Calculated properties

GGA-PBEsol gives interstitial N at the coincidence interface of C54 TiSi2(001) with N-terminated TiN(111) (one solute atom per 1.38 nm², matched at 7:19 surface cells, rotated by 4.2°, TiN strained by -3.1% and -3.6%, with a the shortest axis and c the longest) (remark: not checked against measurements; an idealized interface, with no sites tried inside the TiN) a segregation energy for the energetically preferred site, interstitial solute in bulk TiSi2 as reference (negative = stable segregation) of -1.71 eV.